DFT results

## TiN(111), with a full layer of NH in the places of the next N versus amorphous SiO2 with 4.1 OH per nm², initial uptake of MoCl5 after the inhibitor (dimethylamino)trimethylsilane (100 Pa; a layer with a one-molecule gap in each cell wherever it stays), precursor at 10 Pa
transition-state theory on rev-vdW-DF2//r2SCAN+rVV10 (no better than guessing on published processes) results
remark: this method missed its lab check on sticking probabilities; first steps on ideal surfaces, not a film's selectivity; one patch of a glass that a learned potential made; the slab has a lower form; this approach missed its lab check on selectivity
log10 of the uptake rate on NH-covered TiN over that on SiO2 (250 °C): 8.4